Formula, Symmetry, System, Theory, Remark, Result
CoRhMnGe, "Fm-3m, no. 225", random mixed crystal, r2SCAN, -, ΔH_mix 4.7 meV/atom; regular-solution coefficient of the mixing energy 0.037 eV per shared site; net spin moment ms 1.26 μB per atom; mass per unit volume 9.44 g/cm3; excess volume over the linear Vegard interpolation between end members 1.2 %
GdTi0.875Ga0.125O3, "Pnma, no. 62", random mixed crystal, r2SCAN+U, -, ΔH_mix 1.9 meV/atom; regular-solution coefficient of the mixing energy 0.085 eV per shared site; net spin moment ms 1.23 μB per atom; mass per unit volume 7.21 g/cm3; excess volume over the linear Vegard interpolation between end members 0.1 %
LaRh0.233Pt0.767, "Cmcm, no. 63", random mixed crystal, r2SCAN, -, ΔH_mix -4.4 meV/atom; regular-solution coefficient of the mixing energy -0.049 eV per shared site; mass per unit volume 10.42 g/cm3; excess volume over the linear Vegard interpolation between end members 0.0 %
Cr3Ge0.75Ir0.25, "Pm-3n, no. 223", random mixed crystal, r2SCAN, -, ΔH_mix -6.5 meV/atom; regular-solution coefficient of the mixing energy -0.138 eV per shared site; mass per unit volume 8.10 g/cm3; excess volume over the linear Vegard interpolation between end members 3.1 %
Ge(Se0.1095S0.8905)2, "I-42d, no. 122", random mixed crystal, r2SCAN+rVV10, -, ΔH_mix 2.4 meV/atom; regular-solution coefficient of the mixing energy 0.037 eV per shared site; mass per unit volume 3.43 g/cm3; excess volume over the linear Vegard interpolation between end members 0.3 %
Sr1.833Ba0.167Ti6O13, "C2/m, no. 12", random mixed crystal, r2SCAN+U, -, ΔH_mix 0.2 meV/atom; regular-solution coefficient of the mixing energy 0.030 eV per shared site; net spin moment ms 0.00 μB per atom; mass per unit volume 4.32 g/cm3; excess volume over the linear Vegard interpolation between end members 0.0 %
BaNb0.75Ti0.25O3, "Pm-3m, no. 221", random mixed crystal, r2SCAN, -, ΔH_mix -13.0 meV/atom; regular-solution coefficient of the mixing energy -0.346 eV per shared site; net spin moment ms 0.01 μB per atom; mass per unit volume 6.55 g/cm3; excess volume over the linear Vegard interpolation between end members 0.1 %
Zr2Si0.25Rh0.75, "I4/mcm, no. 140", random mixed crystal, r2SCAN, -, ΔH_mix 17.1 meV/atom; regular-solution coefficient of the mixing energy 0.273 eV per shared site; net spin moment ms 0.00 μB per atom; mass per unit volume 7.51 g/cm3; excess volume over the linear Vegard interpolation between end members -0.5 %
V0.75Lu0.25B2, "P6/mmm, no. 191", random mixed crystal, r2SCAN, -, ΔH_mix 54.3 meV/atom; regular-solution coefficient of the mixing energy 0.868 eV per shared site; mass per unit volume 6.73 g/cm3; excess volume over the linear Vegard interpolation between end members -0.2 %
GeSSe (10.4% Se), "Pnma, no. 62", random mixed crystal, r2SCAN+rVV10, -, ΔH_mix 2.0 meV/atom; regular-solution coefficient of the mixing energy 0.042 eV per shared site; mass per unit volume 4.25 g/cm3; excess volume over the linear Vegard interpolation between end members 0.4 %
GdAl0.625Ga0.375O3, "Pnma, no. 62", random mixed crystal, r2SCAN, -, ΔH_mix 6.3 meV/atom; regular-solution coefficient of the mixing energy 0.134 eV per shared site; net spin moment ms 0.00 μB per atom; mass per unit volume 7.71 g/cm3; excess volume over the linear Vegard interpolation between end members 0.2 %
Ir0.25Pt0.75Ge, "Pnma, no. 62", random mixed crystal, r2SCAN, -, ΔH_mix -27.4 meV/atom; regular-solution coefficient of the mixing energy -0.292 eV per shared site; mass per unit volume 13.75 g/cm3; excess volume over the linear Vegard interpolation between end members -0.7 %
(V0.875In0.125)2O3, "C2/c, no. 15", random mixed crystal, r2SCAN+U, -, ΔH_mix 23.8 meV/atom; regular-solution coefficient of the mixing energy 0.544 eV per shared site; mass per unit volume 5.26 g/cm3; excess volume over the linear Vegard interpolation between end members 0.1 %
Ag0.746Al0.254, "Fm-3m, no. 225", random mixed crystal, r2SCAN, -, ΔH_mix -25.1 meV/atom; regular-solution coefficient of the mixing energy -0.133 eV per shared site; mass per unit volume 8.67 g/cm3; excess volume over the linear Vegard interpolation between end members -1.2 %
Cd0.625Pd0.375Se, "P63mc, no. 186", random mixed crystal, r2SCAN+rVV10, "The cell didn't keep the structure that is given, since its atoms moved up to 1.2 Å from their sites, the atoms of one kind of site moved 0.47 Å together and it was strained by 12%, so its values are those of a distorted form", ΔH_mix 62.1 meV/atom; regular-solution coefficient of the mixing energy 0.530 eV per shared site; net spin moment ms 0.03 μB per atom; mass per unit volume 6.49 g/cm3; excess volume over the linear Vegard interpolation between end members -4.0 %
(Y0.75In0.25)2O3, "Ia-3, no. 206", random mixed crystal, r2SCAN, -, ΔH_mix 25.5 meV/atom; regular-solution coefficient of the mixing energy 0.340 eV per shared site; mass per unit volume 5.47 g/cm3; excess volume over the linear Vegard interpolation between end members 0.2 %
(Sc0.9In0.1)2Ge2O7, "C2/m, no. 12", random mixed crystal, r2SCAN, -, ΔH_mix -0.1 meV/atom; regular-solution coefficient of the mixing energy -0.008 eV per shared site; mass per unit volume 4.36 g/cm3; excess volume over the linear Vegard interpolation between end members -0.2 %
AgGa(S0.896Se0.104)2, "I-42d, no. 122", random mixed crystal, r2SCAN, -, ΔH_mix 2.1 meV/atom; regular-solution coefficient of the mixing energy 0.044 eV per shared site; mass per unit volume 4.78 g/cm3; excess volume over the linear Vegard interpolation between end members -0.1 %
Ni0.5Mg0.5O, "Fm-3m, no. 225", random mixed crystal, r2SCAN+U, -, ΔH_mix -7.2 meV/atom; regular-solution coefficient of the mixing energy -0.058 eV per shared site; mass per unit volume 5.19 g/cm3; excess volume over the linear Vegard interpolation between end members -0.1 %
Cd0.367Mg0.633CN2, "R-3m, no. 166", random mixed crystal, r2SCAN, -, ΔH_mix 8.0 meV/atom; regular-solution coefficient of the mixing energy 0.138 eV per shared site; mass per unit volume 3.43 g/cm3; excess volume over the linear Vegard interpolation between end members 0.1 %
(Co0.25Ir0.75)2Al9, "P21/c, no. 14", random mixed crystal, r2SCAN, -, ΔH_mix 3.7 meV/atom; regular-solution coefficient of the mixing energy 0.110 eV per shared site; mass per unit volume 5.37 g/cm3; excess volume over the linear Vegard interpolation between end members 0.1 %
Ta0.222V0.778Si2, P6222, random alloy, r2SCAN, -, ΔH_mix 17.8 meV/atom; regular-solution coefficient of the mixing energy 0.309 eV per shared site; net spin moment ms 0.00 μB per atom; mass per unit volume 5.81 g/cm3; excess volume over the linear Vegard interpolation between end members 0.5 %
Cu2Cd0.75Co0.25SnS4, "I-42m, no. 121", random mixed crystal, r2SCAN, -, ΔH_mix 3.4 meV/atom; regular-solution coefficient of the mixing energy 0.146 eV per shared site; mass per unit volume 4.74 g/cm3; excess volume over the linear Vegard interpolation between end members 0.0 %
Nb0.25Y0.75B2, P6/mmm, random alloy, r2SCAN, -, ΔH_mix -17.4 meV/atom; regular-solution coefficient of the mixing energy -0.278 eV per shared site; mass per unit volume 5.49 g/cm3; excess volume over the linear Vegard interpolation between end members -1.0 %
Cu2Zn0.75Mn0.25SiSe4, "Pmn21, no. 31", random mixed crystal, r2SCAN, -, ΔH_mix 0.4 meV/atom; regular-solution coefficient of the mixing energy 0.015 eV per shared site; net spin moment ms 0.00 μB per atom; mass per unit volume 5.21 g/cm3; excess volume over the linear Vegard interpolation between end members 0.0 %
GaP0.25As0.75, P63mc, random alloy, r2SCAN, -, ΔH_mix 4.5 meV/atom; regular-solution coefficient of the mixing energy 0.048 eV per shared site; mass per unit volume 5.02 g/cm3; excess volume over the linear Vegard interpolation between end members -0.1 %
Ti1.5Mn1.5AlC, "Pm-3m, no. 221", random mixed crystal, r2SCAN, -, ΔH_mix 17.7 meV/atom; regular-solution coefficient of the mixing energy 0.118 eV per shared site; mass per unit volume 4.72 g/cm3; excess volume over the linear Vegard interpolation between end members 1.4 %
Mn0.5In0.5Pd3, "I4/mmm, no. 139", random mixed crystal, r2SCAN, -, ΔH_mix 9.6 meV/atom; regular-solution coefficient of the mixing energy 0.153 eV per shared site; net spin moment ms 0.00 μB per atom; mass per unit volume 10.87 g/cm3; excess volume over the linear Vegard interpolation between end members 0.2 %
Mo(Se0.111S0.889)2, "P63/mmc, no. 194", random mixed crystal, r2SCAN+rVV10, -, ΔH_mix 0.9 meV/atom; regular-solution coefficient of the mixing energy 0.013 eV per shared site; mass per unit volume 5.13 g/cm3; excess volume over the linear Vegard interpolation between end members 0.2 %
Al0.625Mo0.375N, "P63mc, no. 186", random mixed crystal, r2SCAN, -, ΔH_mix 189.0 meV/atom; regular-solution coefficient of the mixing energy 1.612 eV per shared site; net spin moment ms 0.06 μB per atom; mass per unit volume 4.97 g/cm3; excess volume over the linear Vegard interpolation between end members 2.0 %
In2Si1.3Ge0.7O7, C2/m, random alloy, r2SCAN, -, ΔH_mix 3.9 meV/atom; regular-solution coefficient of the mixing energy 0.094 eV per shared site; mass per unit volume 5.26 g/cm3; excess volume over the linear Vegard interpolation between end members -0.1 %
Ba0.905Pb0.095TiO3, "P4mm, no. 99", random mixed crystal, r2SCAN, "The cell didn't keep the structure that is given, since the atoms of one kind of site moved 0.10 Å together, so its values are those of a distorted form", ΔH_mix 0.3 meV/atom; regular-solution coefficient of the mixing energy 0.015 eV per shared site; mass per unit volume 6.14 g/cm3; excess volume over the linear Vegard interpolation between end members -0.2 %